Calculated properties

Crystal; Space group; Case; Method; Result
InAlN₂; P3m1; ε_biax = -2.4% in the (101̄0) plane; DFT-PBE; "energy relative to the unstrained cell 14.76 meV/atom; mean in-plane stress, positive in tension -7.506 GPa"
rock-salt NaCl; Fm3̄m; ε_biax = +1.5% in the (001) plane; DFT-r2SCAN; "energy relative to the unstrained cell 1.264 meV/atom; mean in-plane stress, positive in tension 0.948 GPa"
TiSiC₂; P4̄m2; ε_biax = -0.8% in the (110) plane; DFT (LDA); "energy relative to the unstrained cell 0.896 meV/atom; mean in-plane stress, positive in tension -1.598 GPa"
zinc-blende ZnS; F-43m; +1% uniaxial strain along [110]; MACE-MPA-0 (machine-learned potential); "energy relative to the unstrained cell 0.521 meV/atom; uniaxial stress, positive in tension 0.826 GPa"
alpha-CaF₂; -; ε_biax = -2% in the (001) plane; PET-MAD-S 1.6 (machine-learned potential); "energy relative to the unstrained cell 6.020 meV/atom; mean in-plane stress, positive in tension -3.708 GPa"
SiSn; P63mc; +2.25% biaxial strain in the (0001) plane, other dimensions held; DFT (LDA); "energy relative to the unstrained cell 13.22 meV/atom; mean in-plane stress, positive in tension 3.380 GPa"
NaTl-type LiZn; Fd-3m; +1.8% shear strain between [001] and [110]; PET-MAD-S 1.6 (machine-learned potential); "energy relative to the unstrained cell 0.615 meV/atom; shear stress 0.757 GPa"
tetragonal SiS2; I-42d; -1.5% biaxial strain in the (001) plane; PET-OMat-S (machine-learned potential); "energy relative to the unstrained cell 0.733 meV/atom; mean in-plane stress, positive in tension -0.325 GPa"